First-principles data

Rh(CH2CHCH2) adsorbed on Al/Rh-terminated RhAl(110) precovered with 3.0 I per nm² (1.01 nm² cell) was studied in r2SCAN+rVV10//rev-vdW-DF2 (remark: the same calculation in rev-vdW-DF2 missed its lab check on clean surfaces), where its formation energy (against Rh(s), CH4(g) and H2(g)) equals 2.56 eV and its change in adsorption energy from the clean surface (positive if weaker) equals -0.59 eV.